formula	symmetry	case	functional	remark	result
an N dangling bond (backed by two Si) with added F near the interface of Si3N4 on the polar faces of GaN	-	2.5 Å into the amorphous Si3N4 from interface 2, the N face, (000-1), of GaN against Si3N4	HISS	one site in one model; the site was built around H, so may be tight; a lower structure may be missing; the passivant doesn't stay bonded at the defect; the defect moves or rebonds away from this site; not checked against measurements	energy change upon passivation, with atoms supplied by or released as F2 molecules and the Fermi energy at the center of the GaN bandgap (negative when exothermic) -5.51 eV; ΔE_pass for HF → 1/2 H2 passivation (exothermic < 0), EF at midgap of GaN -2.47 eV
O vacancy decorated with 2 H atoms near the amorphous Al2O3/amorphous SiO2 interface	-	depth in a-SiO2 = 1.7 Å, relative to interface 1	HSE06	one site in one model; the passivant doesn't stay bonded at the defect; includes a wider rearrangement of the stack; an unsure charge correction; not checked against measurements	total detachment energy of 2 H to free atoms, Fermi level at the valence band edge of amorphous Al2O3 9.15 eV
amorphous Si3N4 surface with 4.3 NH2 and 4.3 NH groups per nm²	-	C atom (in a molecule with no bond to the surface; bonded to 3 H and C) of intact adsorbed EtOH, θ = 0.86 nm⁻²	r2SCAN ΔSCF on r2SCAN+rVV10 geometries	its lab check passed, but had no case like this; one small patch, and a learned potential made the glass; the surface is metastable, as it has a lower form	C 1s core ionization energy (relative to the vacuum level of the surface with no adsorbate, calibrated using one experimental peak) 289.30 eV
rock salt Al0.67Sc0.33N with Zn on 8.33% of the cation sites and Ti on 8.33% of the cation sites	-	stress-free, one quasi-random Al24Sc16Ti4Zn4N48 cell	r²SCAN	the same calculation in r2SCAN+rVV10 missed its lab check	total energy relative to the wurtzite structure 98.8 meV per formula unit
amorphous oxide with a metal composition of In:Ga:Zn = 1:3:2	-	O atom (bonded to 2 Ga and 2 Zn; to 1 Ga and 2 Zn without the defect; 2.39 Å from the defect) at an O vacancy holding two H (charge 0; as two H on metals; the missing O was bonded to 1 Ga and 3 Zn; nearest metals Zn at 1.7 Å, Zn at 2.0 Å, Ga at 2.3 Å, Zn at 2.9 Å and Ga at 3.2 Å)	r²SCAN	not checked against measurements; a learned potential made the glass; with the core hole its sign may differ	ΔEB(O 1s, initial state) with respect to the pristine-film O average 0.22 eV; initial-state ΔBE(O 1s) vs. the same atom without the defect 0.41 eV
elementary step HCHO* → CH2* + O* on Rh(111) precovered with 1.9 cyclopentadienyl groups per nm²	-	periodic surface cell of 1.57 square nanometres	rev-vdW-DF2	this method missed its lab check on clean surfaces' barriers	transition-state energy relative to the adsorbed reactant 1.10 eV; reverse activation energy relative to the separately adsorbed products 1.35 eV
the reaction SiH2I2* → SiH2I* + I* on Si-terminated tetragonal MoSi2(112) precovered with 6.5 Br per nm²	-	1.24 nm² cell	r2SCAN+rVV10//rev-vdW-DF2	the same calculation in rev-vdW-DF2 missed its lab check on clean surfaces' barriers; the surface itself rearranges; the layer has a lower arrangement that the search missed; the barrier may be too high, as the path starts above the reactants' lowest state; the layer rearranges into a higher form than its reference, and a lower one may exist	transition-state energy relative to the adsorbed reactant 2.41 eV
indium phosphide (InP)	-	nitrogen-hydrogen pair (N(P)–H(i)), charge +1, C3v symmetry, local vibrational mode: the highest of 4, mainly a stretch of N-H	r²SCAN	-	ν_anh(0→1) of the uncoupled mode 3171 cm⁻¹; anharmonic first-overtone frequency 6178 cm⁻¹; anharmonic fundamental wavenumber with deuterium substituted for hydrogen 2347 cm⁻¹; frequency ratio r = ω_H/ωD including anharmonicity 1.351; (ν_anh − ν_harm)/ν_harm -4.8 %
amorphous gallium-zinc oxide (1:5 Ga:Zn)	-	O atom (bonded to 1 Ga and 3 Zn; 3.56 Å from the defect) at interstitial H (charge +1; as a hydroxyl; nearest metals Zn at 2.3 Å, Zn at 2.3 Å, Zn at 2.5 Å, Zn at 2.6 Å and Zn at 2.6 Å)	r²SCAN	not checked against measurements; a learned potential made the glass; without the cell's charged background, about 0.2 eV higher per unit of positive charge; with the core hole its sign may differ	ΔEB(O 1s, initial state) with respect to the pristine-film O average 0.39 eV; initial-state ΔBE(O 1s) vs. the same atom without the defect 0.07 eV
cubic zirconium carbide (ZrC)	Fm-3m	interstitial zinc	r²SCAN	-	net Bader charge of zinc 0.42 e; magnetic moment on the Zn atom 0 Bohr magnetons; V_rel 17.3 Å^3; minimum Zn-C distance 2.05 Å; minimum Zn-Zr distance 2.35 Å
aluminum arsenide (AlAs)	-	vacancy-hydrogen pair (V(Al)–H(i)), ground-state structure at each charge state q	r²SCAN	not checked against measurements	transition level ε(2−/1−) measured from the VBM 0.86 eV; d(ET − EV)/dp, -1/-2 level -7 meV/GPa; pressure coefficient of EC − ε(-1/-2) -13 meV/GPa
gaseous Zr(OMe)3(OSiMe3)	-	name: trimethoxo(trimethylsiloxo)zirconium	G0W0@ωB97X-D3(BJ)//ωB97X-D3(BJ)	not checked against measurements	IE of occupied level 19, numbered from the top with degenerate levels merged 29.7 eV; IE of occupied level 20, numbered from the top with degenerate levels merged 37.1 eV
F-covered W(110) (14.2 F nm⁻², added to the bare surface)	-	one impact of a neutral 15 eV Ar atom, incident along the normal, aimed at a point 0.1 Å from the middle of the widest gap between the top atoms, on a line that passes 1.92 Å from F 1.6 Å above the top and 1.74 Å from F 1.2 Å above the top, slab at 0 K	r2SCAN+rVV10 on r2SCAN geometries	not checked against measurements; one trajectory, not a mean	lasting change in total energy on going from the undisturbed target and free incident particle to the relaxed target plus any departed particles at rest 0.60 eV
oxidative addition IrH(PF3)3(g) + CH4(g) → IrH2(CH3)(PF3)3(g)	-	-	ωB97X-D3(BJ)	-	entropy change of the reaction at 298 K and 1 bar -145.3 J/(mol K); ZPE contribution to the enthalpy of reaction 6.0 kJ/mol
amorphous gallium-zinc oxide (2:1 Ga:Zn)	-	Zn atom (bonded to 4 O at 1.93 to 2.03 Å), defect-free, melt-quenched sample 8	LAK on r2SCAN geometries	such values missed their lab check; a learned potential made the glass	⁶⁷Zn quadrupolar coupling constant C_Q 11.0 MHz
clean Mo(100) surface after addition of 10.1 F/nm²	-	recoil ejection of Mo from the surface, Mo given momentum along the outward surface normal, 9 Mo-Mo and 2 Mo-F bonds to the rest of the surface, Δz = 1.43 Å below the highest atom, 0.79 nm² cell, 0 K	r²SCAN	this method missed its lab check on differences between elements' cohesive energies	ΔE for removal of neutral Mo to infinity (all atoms frozen) 8.07 eV
amorphous In-Ga oxide (In:Ga = 1:5)	-	Ga atom (bonded to 4 O; 2.86 Å from the defect) at interstitial H (charge +1; as a hydroxyl; nearest metals Ga at 2.3 Å, In at 2.4 Å, Ga at 2.5 Å, In at 2.7 Å and Ga at 2.8 Å)	r²SCAN	such values missed their lab check; a learned potential made the glass	nuclear quadrupole coupling constant C_Q of ⁷¹Ga -16.5 MHz; quadrupolar asymmetry parameter ηQ 0.22
bare Al(111) surface	-	ordered monolayer of the phosphonic acid C12H11O3P (R-PO(OH)2 → RPO3H* + ½ H2, R = biphenyl-4-yl), surface density 3.63 molecules per nm², 1 in each cell	optB88-vdW on rev-vdW-DF2 geometries	not checked against measurements; a thicker slab binds a little more weakly	SAM formation energy per molecule vs the unfunctionalized surface and gas-phase precursor (negative if exothermic) -3.57 eV
TiN(100) with each replaced N exchanged for 2 O, 11.2 per nm², starting from the bare surface	-	recoil ejection of TiO from the surface, whole-group outward normal kick of TiO (shared ligands counted), surface bonds 4 Ti-O + 2 O-Ti, Ti depth 0.44 Å below the highest atom, 0.71 nm² cell at 0 K	r²SCAN	-	mean d_Ti-O to the surface prior to the kick 2.09 Å; mean d_O-Ti to the surface prior to the kick 2.19 Å; Ti-O bond distance internal to the group, pre-kick 1.84 Å; summed Bader atomic charges of the moiety before the momentum kick 0.90 e; q_Bader of the kicked Ti (before the kick) 2.09 e; mean Bader charge on the bonded O neighbors before the kick -1.18 e
gallium nitride (GaN)	-	arsenic-beryllium pair (As(N)–Be(Ga)), charge 0, spin 1/2, about Cs symmetry, nucleus: As with 1 Be at 2.28 Å and 3 Ga at 2.29 to 2.30 Å, part of the defect and with the most spin	PBEsol on HSE06 geometries	-	CQ(⁷⁵As) 166 MHz; Voronoi spin population of the atom 0.380 electrons
amorphous In-Zn oxide (In:Zn = 1:2)	-	O atom (neighbours Zn at 1.93 Å (which has 4 O), Zn at 1.96 Å (4 O), In at 2.22 Å (6 O), In at 2.32 Å (5 O)), defect-free, quenched sample 1, 1 eV broadening, energy scale calibrated to ZnO's measured peak	r2SCAN with half a core hole	such values missed their lab check; a learned potential made the glass	leading-edge position of the O K-edge XAS at σ_abs = 0.25 Mb 531.57 eV; O K-edge absorption centroid position in the 528–548 eV window 538.61 eV; O K-edge XANES peak energy (peak 1 of 4) 534.1 eV; energy of the 2nd of 4 peaks in the O K-edge XANES 536.3 eV; energy position of peak 3 of 4 in the O K-edge absorption spectrum 539.6 eV; oxygen K-edge absorption peak energy (4th of 4 peaks) 546.3 eV
hexagonal AlN (P63mc) with Se substituting for 2.78% of the N atoms (1.3×10²¹ cm⁻³)	-	periodic array of neutral dopants, at the undoped r2SCAN lattice, a competing form, site symmetry 3m	r²SCAN	not checked against measurements	energy relative to the preferred form with site symmetry m 0.52 eV; avg. NN bond length at the Se atom 2.299 Å; shortest bond length around Se 2.290 Å; max. Se NN distance 2.327 Å; displacement Δr of Se relative to the host lattice site 0.03 Å; magnetic moment per impurity atom 0.94 Bohr magnetons
zircon-type HfSiO4	-	substitutional manganese impurity at the hafnium site, charge -1, spin 2, about C2v symmetry, nucleus: O with 1 Si at 1.64 Å, 1 Mn at 1.97 Å and 1 Hf at 2.28 Å, 1.97 Å from the atom with the most spin, mean of 2 alike	HSE06	-	isotropic ¹⁷O HFCC 4.22 MHz; electron–nuclear dipolar coupling constant T for ¹⁷O (A∥ = A_iso + 2T) 1.32 MHz; Voronoi spin population of the atom -0.009 electrons; s-orbital spin population in the atom's PAW sphere -0.003 electrons; integrated p spin density inside the atomic PAW sphere -0.021 electrons
amorphous In-Ga oxide (In:Ga = 3:1)	-	O atom (bonded to 3 In and 1 Ga at 1.98 to 2.37 Å), defect-free, quenched sample 6	r2SCAN with semicore states	such values missed their lab check; a learned potential made the glass; the sign means little, as η is near 1	¹⁷O QCC (C_Q) -2.33 MHz
amorphous In-Zn oxide (In:Zn = 5:1)	-	O atom (bonded to 4 In; 2.74 Å from the defect) at an O vacancy holding two H (charge +2; as one H on metal and a hydroxyl; the missing O was bonded to 2 In and 1 Zn; nearest metals Zn at 1.8 Å, In at 2.2 Å, In at 2.5 Å, In at 3.4 Å and In at 3.4 Å)	HSE06 on r2SCAN geometries	such values missed their lab check; a learned potential made the glass	¹⁷O QCC (C_Q) 3.66 MHz
ordered Hf0.5Zr0.5O2	Pc	substitutional manganese impurity at the hafnium site, polar orthorhombic phase, Hf and Zr in alternate (001) planes, charge -1, spin 2, about C1 symmetry, nucleus: O with 1 Mn at 1.97 Å, 1 Hf at 2.07 Å and 1 Zr at 2.20 Å, 1.97 Å from the atom with the most spin	PBEsol on HSE06 geometries	-	isotropic ¹⁷O HFCC -0.83 MHz; electron–nuclear dipolar coupling constant T for ¹⁷O (A∥ = A_iso + 2T) 1.69 MHz; Voronoi spin population of the atom 0.016 electrons
SiF4 + SiCl3 → SiF3 + SiCl3F (abstraction, gas phase)	-	-	PBE0-D3(BJ)//ωB97X-D3(BJ)	the same calculation in ωB97M-V missed its lab check on activation energies	activation enthalpy at 298 K relative to the separated reactants on the doublet surface 118.7 kJ/mol
amorphous GeS2	-	reaction S-S + H2O → S-OH + H-S of one molecule with one S-S bond, at one 2.05 Å bond picked as typical, with the attacked S bonded to 1 S and 1 Ge, and the leaving S to 1 S and 1 Ge at an angle of 101° to the bond	r2SCAN on r2SCAN+rVV10 geometries	barely checked against measurements; a learned potential made the glass; probably about 0.2 eV too low, to judge by coupled cluster on molecules; the highest of 2 saddles	ΔE‡ (relative to the separated gas molecule and glass) 2.67 eV; energy barrier relative to the most stable pre-reaction complex at the bond 2.86 eV
trigonal Ni2Al3 intermetallic	P-3m1	substitutional hafnium impurity at the nickel site	r²SCAN	-	net Bader charge of hafnium 0.57 e; magnetic moment on the Hf atom 0 Bohr magnetons; V_rel 19.7 Å^3; minimum Hf-Al distance 2.60 Å; minimum Hf-Ni distance 2.66 Å
cubic Cu	Fm-3m	foreign Pd atom on the (111) crystal face, stepped (557) surface, unreconstructed, close-packed {100}-faceted steps, 12.4 Å terraces, Pd spacing 7.6 Å along the step, referenced to substitutional Pd on a mid-terrace top-layer Cu site	r2SCAN+rVV10 on rescaled PBEsol geometries	not checked against measurements	relative energy of the solute on a step-edge Cu lattice site 0.05 eV; site energy for substitution of a top-layer Cu atom at the foot of the step -0.05 eV; E_site (solute adatom attached to the step, μ_Cu = E_bulk per atom) 0.42 eV; terrace adatom site energy E_site (bulk reference for the extra host Cu atom) 1.31 eV
ScF3(100) surface at its five-coordinated site	-	ligand transfer F* + HBr → Br* + HF, which hands Br to a top Sc atom (originally bonded to 5 F), in-plane supercell area: 1.62 nm2	HSE06-D3(BJ)//r2SCAN+rVV10	not checked against measurements	reaction energy from the separated reactants to the separated products -0.08 eV; energy of reaction from the isolated reactants to the adsorbed products, without desorption -0.39 eV; E_des(product) 0.31 eV
gas-phase dissociative electron attachment e⁻ + As(NH2)(OtBu)2 → As(OtBu)2 + NH2⁻	-	-	PBE0-D3(BJ)//ωB97X-D3(BJ)	not checked against measurements	thermochemical threshold at 0 K 2.45 eV